formula & symmetry & system & functional & remark & result \\
\hline
gaseous GaHF2 & - & name: difluorohydridogallium & B2GP-PLYP-D3(BJ)//ωB97X-D3(BJ) & not checked against measurements & AIE (cation rearranges) 10.11 eV; electron affinity (adiabatic) 0.94 eV; vertical detachment energy of the anion 2.13 eV \\
an O vacancy with added H and F near the interface of amorphous SiO2 on amorphous InGaZnO4 (model 2) & - & 6.6 Å into the amorphous InGaZnO4 from interface 1 & HSE06 & one site in one model; shallow levels aren't counted & thermodynamically stable charge state for all Fermi levels in the gap of amorphous InGaZnO$_4$ 2 e \\
GeSi & F$\bar{4}$3m & Ge primary knock-on atom (PKA), bonded to 4 Si, 144-atom cell at 0 K, kicked along [1 0.08 0.09], 55° from pointing at a bonded neighbour, on a line that passes 1.4 Å from the Si atom 4.4 Å ahead, one trajectory after a recoil of 20.6 eV & RPBE on r2SCAN geometries & not checked against measurements & maximum potential energy along the trajectory relative to the perfect crystal 15.26 eV \\
C dangling bond with three Si back bonds near the interface of SiO$_2$ on 4H-SiC{0001} polar faces & - & 0.8 Å into the 4H-SiC from interface 2, the C face, (000-1), of 4H-SiC against SiO2, total charge -1, reaction: C-H + H in a bond of the channel → bare C + H2 & HSE06 & one path at one site in one model; the bonds that change differ from those named; an end point may not be fully relaxed; more than one step, with one saddle converged; the reactants have a lower arrangement; this method missed its lab check & forward activation energy 0.54 eV \\
Sn occupying Ti sites at the (011) twin plane in C54 TiSi$_2$ & - & 3.53 solute atoms per nm², with a the shortest axis and c the longest & r²SCAN & - & shortest Sn–Si interatomic distance 2.82 Å; shortest Sn–Ti interatomic distance 3.07 Å; tin solute charge by Bader partitioning 0.35 e; expansion normal to the boundary relative to the clean boundary 0.22 Å \\
C on Se's site in free-standing monolayer 1T-PtSe2 & - & - & HSE06 & depends on the cell's size; a hybrid suits the metal reservoir poorly; a lower bound, as the guest's own compounds aren't counted; not checked against measurements & neutral-defect formation energy (platinum-rich, C from graphite) 3.33 eV; neutral-defect formation energy (selenium-rich, C from graphite) 4.11 eV \\
tetragonal tin(II) oxide & - & Pt replacing Sn & r2SCAN+rVV10 with HSE06 band edges & a further charge may be stable; this method missed its lab check & stable dopant charge state q (the only one) 0.00 e \\
unpassivated Ir(111) surface & - & reaction Ta(NMe2)5 → Ta(NMe2)4* + NMe2* (dissociative adsorption), 1.02 nm² cell & r2SCAN+rVV10 & this method missed its lab check on barriers; crowded by its periodic images & E$_a$ (relative to the adsorbed state) 0.04 eV; transition-state energy relative to the separated reactants -2.11 eV; barrier for the reverse reaction 0.79 eV; overall barrier height, largest energy difference between any state and a later, higher one 0.04 eV \\
α-Al2O3 & R-3c & Au on Al's site, charge -2, Au relaxed off the site, no free-carrier scattering, 1e20 defects/cm³, averaged over directions & PBEsol (partly with r2SCAN force constants) + T-matrix and Boltzmann transport & the same calculation in r2SCAN missed its lab check on dopants that give free carriers; the defect's scattering is probably a little low & κ$_{lat}$(200 K) 32.8 W/m-K; κ$_{lat}$(400 K) 17.9 W/m-K; κ$_{lat}$(600 K) 12.7 W/m-K \\
AlH(CH$_3$)$_2$* on RuAl(100) (Al-terminated) with 22.3 Ru per nm² pre-adsorbed & - & 1.07 nm² cell & r2SCAN+rVV10//rev-vdW-DF2 & the same calculation in rev-vdW-DF2 missed its lab check on clean surfaces; a bond is so stretched that an adsorbate may be little more than its pieces; the program warned about an electronic state; an adsorbed state may be short-lived; it may split as it lands; the layer is metastable & binding energy to the surface (negative if bound) -4.56 eV; shift in adsorption energy vs. the clean surface (positive if weaker) -2.33 eV \\
hafnium zirconate & Pc & Mg replacing Hf, net spin 1 μB at charge +1 and 0 μB at charge 0, in a metastable form at charge 0 & HISS + one-dimensional multiphonon theory with HSE06 coupling & the same atoms are lower as another defect; the host also self-traps holes; such values missed their lab check badly, and real capture can be far faster & hole capture cross section by direct multiphonon emission at 300 K for the defect in charge state 0 8.2e-15 cm² \\
4H-SiC & P63mc & Cl on C's site next to a vacancy of C, on the hexagonal site of C and the hexagonal site of C, net spin 1 μB at charge +2 and 0 μB at charge +1, in a metastable form at charge +2 & HISS & such barriers missed their lab check, and real ones can be far lower & E$_b$,n (classical, CC diagram, q = +2 before capture) 1.73 eV; nonradiative electron capture barrier in the Marcus approximation, charge state +2 before capture 0.95 eV; E$_b$,p (classical, CC diagram, q = +1 before capture) 1.07 eV; Marcus hole-capture barrier, q = +1 0.44 eV \\
nickel disilicide & Fm$\bar{3}$m & isolated [100] wire in vacuum, 0.86 nm in diameter,, 24 atoms per repeat, as Ni8Si16 & PBEsol on rescaled r2SCAN geometries & run without spin, though it may be magnetic & DOS at E$_F$ 0.536 states/(eV atom) \\
Br-terminated Si(100)-(2×1) (one Br per dimer atom) & - & one impact of a neutral 25 eV Ar atom, incident along the normal, on a line that passes 0.53 Å from Si 2.5 Å below the top and 1.39 Å from Si 3.8 Å below the top, slab at 0 K, at the moment of the greatest force on the projectile & PBEsol on r2SCAN geometries & not checked against measurements; one trajectory, not a mean & potential energy relative to the slab at rest and the projectile at infinity 12.12 eV \\
α-quartz silicon(IV) oxide & - & pair made of C replacing O and Mg replacing Si, charge 0, spin 1, about C1 symmetry & DD-PBE0 on HSE06 geometries & such values missed their lab check; the ground state is unsure; not corrected for spin contamination & ZFS parameter D (spin-spin only) 25657 MHz; absolute value of the rhombic ZFS parameter E (spin-spin part) 734 MHz \\
gaseous MoO2I & - & name: iododioxomolybdenum & ωB97M-V//ωB97X-D3(BJ) & not checked against measurements; probably a little low, as the bonds to iodine come out too short & vertical detachment energy of the anion 3.08 eV \\
the gas-phase dissociative ionization e⁻ + SiF2(OH)2 → SiF2(OH) + OH⁺ + 2 e⁻ & - & - & PBE0-D3(BJ)//ωB97X-D3(BJ) & not checked against measurements & thermochemical onset at 0 K 18.63 eV \\
surface reaction C$_2$H$_5$(a) → C$_2$H$_4$(a) + H(a) on the Si termination of TiSi(210) (unit cell axes b < c < a) & - & - & rev-vdW-DF2 & - & transition-state C–H bond length for the bond being broken 1.58 Å; abs(ν$_{imag}$) at the TS, rigid slab 768 cm^-1; net atomic Bader charges summed over the adsorbate in the transition state -0.46 e; E$_{ZPE}$(TS) − E$_{ZPE}$(IS) -0.15 eV \\
amorphous HfN (a-HfN) & - & melt-quenched & PBEsol & a learned potential made the glass & mass density (ρ$_m$) 12.1 g/cm³; volume change from the Fm-3m crystal with as many atoms (uncertain by 0.5 points or more) 16.7 % \\
oxygen vacancy (V_O) in amorphous indium gallium zinc oxide with In:Ga:Zn = 2:1:1 & - & mean over 5 sites with 3 In + 1 Zn around the O site & HSE06 & a learned potential made the glass; not checked against measurements; the RPA puts such levels lower in energy; some of its traps are shallow in r2SCAN, and may ionise in a larger cell & (2+/0) CTL below the CBM -0.37 eV; trap depth below E$_C$ of the (+2/0) level, after any downhill migration hop in each charge state -0.46 eV \\
AuLi$_3$ & Fm$\bar{3}$m & r2SCAN structure & LAK + Boltzmann transport with a constant mean free path & not checked against measurements; the lattice has imaginary phonons at 295 K in one or more functionals & transverse Lorentz-force magnetoresistance Δρ/ρ (mean over three axes, B × MFP = 100 T nm) 0.65 %; transverse Lorentz-force magnetoresistance Δρ/ρ (mean over three axes, B × MFP = 1000 T nm) 20 %; longitudinal orbital magnetoresistance Δρ/ρ at Bℓ = 100 T nm, averaged over three axes 0.19 %; longitudinal orbital magnetoresistance Δρ/ρ at Bℓ = 1000 T nm, averaged over three axes 9.7 % \\
Nb5Ge3B & P63/mcm & r2SCAN structure & LAK + Boltzmann transport with a constant mean free path & the same calculation in r2SCAN missed its lab check & effective carrier density derived from the magnitude of the averaged Hall coefficient at 295 K 19.1 ×10²² cm⁻³; μ$_H$(295 K) per nm of mean free path 0.204 cm2/V·s \\
gas-phase dissociative ionization e⁻ + TiEtCl2 → TiEtCl⁺ + Cl + 2 e⁻ & - & - & r2SCAN-D4//ωB97X-D3(BJ) & not checked against measurements & thermochemical onset at 0 K 11.71 eV \\
amorphous HfO$_2$ film surface with an areal OH density of 6.7/nm² & - & reaction O-H* + Hf(NEtMe)4 → O-Hf(NEtMe)3* + HNEtMe (Hf(NEtMe)4 = tetrakis(ethylmethylamido)hafnium) at a full inhibitor layer of acetic acid (bound by AcOH + OH* → C2H3O2* + H2O; 6.7 per nm²), less one molecule per cell,, 1.19 nm² cell, gas at 10 Pa & transition-state theory on optB88-vdW//r2SCAN+rVV10 & not checked against measurements; a surface atom is drawn up, over an unknown barrier; crowded by its periodic images; from a constrained structure, not a true saddle; one patch of a glass that a learned potential made; the separated products may be too high; the true top may be higher; with estimated vibrations & log₁₀ of the net reaction rate per surface site (s⁻¹) at 150 °C, side reactions ignored -4.3; log₁₀ of the net reaction rate per surface site (s⁻¹) at 250 °C, side reactions ignored -4.8; log₁₀ of the net reaction rate per surface site (s⁻¹) at 350 °C, side reactions ignored -5.2 \\
tungsten silicide & I4/mmm & C11b structure, under a constant hydrostatic pressure of 4 GPa, in tension along [100], other stresses relaxed, stress and strain counted from the hydrostatic state & r²SCAN & - & minimum acoustic wave modulus ρv_min² (10% strain in tension) 119.6 GPa; minimum acoustic wave modulus ρv_min² (12.5% strain in tension) 96.5 GPa \\
cleavage of the Si–N bond by aqueous OH⁻ in the Si(NH$_2$)$_3$-NHSi(CH$_3$)$_3$ cluster model of SiCN & - & 3 further explicit waters, etchant at 1 mol/L, associative path & ωB97M-V/SMD//B3LYP-D4 & this method missed its lab check; ωB97M-V's Si-N barriers are far below those from measured etch rates & ΔE‡_elec(gas) contribution to ΔG‡ (25 °C) -58.2 kJ mol⁻¹; implicit-solvent correction to the activation free energy at 25 °C 52.1 kJ mol⁻¹; zero-point correction to the Gibbs free energy barrier at 25 °C 16.9 kJ mol⁻¹; thermal enthalpy component of the free energy barrier at 25 °C -4.8 kJ mol⁻¹; activation entropy term −TΔS‡ at 25 °C 65.5 kJ mol⁻¹ \\
clean (111) facet of Cu & - & reaction Ru(tmm)(CO)3 → Ru(tmm)(CO)2* + CO* (Ru(tmm)(CO)3 = tricarbonyl(trimethylenemethane)ruthenium) at a full inhibitor layer of butylamine (bound by BuNH2 → C4H10N* + ½ H2; 6.1 per nm²), 1.48 nm² cell, gas at 10 Pa & transition-state theory on r2SCAN+rVV10 & not checked against measurements; a surface atom is drawn up, over an unknown barrier; from a constrained structure, not a true saddle; the final products' energy is unknown; with estimated vibrations & log₁₀ of the net reaction rate per surface site (s⁻¹) at 150 °C, side reactions ignored -54.9; log₁₀ of the net reaction rate per surface site (s⁻¹) at 250 °C, side reactions ignored -44.5; log₁₀ of the net reaction rate per surface site (s⁻¹) at 350 °C, side reactions ignored -37.4 \\
the Al vacancy on Al/Cu-terminated θ-CuAl2(101) & - & top atoms shifted to the lowest form found in the cut's own cell & RPBE & the same calculation in r2SCAN missed its lab check on pure metals' adatoms; its lowest form is Al vacancy plus Al on Cu's site plus Cu on Al's site; this form of the face wouldn't be stable in equilibrium; the path runs obliquely to this direction & migration barrier along [$\bar{1}$$\bar{1}$1] 0.58 eV; migration energy in the [$\bar{1}$$\bar{1}$1] direction referenced to the lowest metastable state on the path 0.47 eV; migration barrier perpendicular to [$\bar{1}$$\bar{1}$1] 0.58 eV; saddle-point energy for migration across [$\bar{1}$$\bar{1}$1] relative to the path's lowest metastable state 0.47 eV \\
CaCo$_2$Si$_2$ & I4/mmm & averaged over orientations, single crystal with fully diffuse surfaces & r2SCAN + a Boltzmann size-effect model & not checked against measurements; its bulk resistivity comes from a calculation that missed its lab check & resistivity of a 5 nm wide square wire at 295 K 45.0 uOhm cm; resistivity of a 10 nm wide square wire at 295 K 28.5 uOhm cm; resistivity of a 20 nm wide square wire at 295 K 20.0 uOhm cm; resistivity of a 50 nm wide square wire at 295 K 15.0 uOhm cm \\
Σ25 (430)[001] symmetric tilt grain boundary in CsCl-type RhAl & - & - & r2SCAN + Landauer transport & this method missed its lab check on pure metals' clean boundaries & RA 2.01 fΩ m²; mean electron reflection probability 45.7 %; Landauer G/A 0.2279 ×10¹⁵ S/m² \\
hydrogenated amorphous carbon (a-C:H, 36 at.% H, C$_{96}$H$_{54}$ cell) & - & reaction C=C + HF → C(F)-CH of one molecule with one C=C bond, at one 1.35 Å bond picked for a low transition state, with the attacked C bonded to 3 C, and the double bond's other C to 3 C at angles of 109° and 115° to the bond, with the molecule beside it, before it reacts & r2SCAN+rVV10 & the glass is a bond-switching model & distance from the attacked C to the double bond's other C 1.36 Å; interatomic distance from the attacked C center to the F of the reacting molecule 2.88 Å; distance d(F–H) between the molecule's F and the H being transferred 0.97 Å; distance from the double bond's other C to the transferred H 1.92 Å \\
gas-phase dissociative electron attachment e⁻ + MoOCl(OEt) → MoO(OEt) + Cl⁻ & - & - & PBE0-D3(BJ)//ωB97X-D3(BJ) & not checked against measurements & thermochemical onset at 0 K 0.79 eV \\